Calculated properties

We ran HSE06 on r²SCAN+rVV10 geometries on layered hexagonal (held flat) ZnO with Cd on 8.33% of the cation sites (clamped to the wurtzite phase's (0001) plane at 0% biaxial strain, one quasi-random Zn44Cd4O48 cell) (remark: not checked against measurements) and found that its highest filled level relative to the wurtzite film's (aligned at the anions) is 0.12 eV and its lowest empty level relative to the wurtzite film's (aligned at the anions) is 0.43 eV. We ran HSE06 on r²SCAN+rVV10 geometries on layered hexagonal (held flat) AlN with Mg on 8.33% of the cation sites and Si on 8.33% of the cation sites (clamped to the wurtzite phase's (0001) plane at +1% biaxial strain, one quasi-random Al40Mg4Si4N48 cell) (remark: not checked against measurements) and found that its highest filled level relative to the wurtzite film's (aligned at the anions) is 1.08 eV and its lowest empty level relative to the wurtzite film's (aligned at the anions) is 0.81 eV. When GaN in the flat-layer P6_3/mmc-type hexagonal structure (planarity imposed), with Ca on 16.7% and Zr on 16.7% of cation sites (epitaxially strained to the (0001) plane of the wurtzite phase at 0% biaxial strain, single Ga32Ca8Zr8N48 SQS) is calculated with HSE06 on r²SCAN+rVV10 geometries (remark: not checked against measurements), the highest filled level relative to the wurtzite film's (aligned at the anions) is 0.01 eV and the lowest empty level relative to the wurtzite film's (aligned at the anions) is 0.26 eV.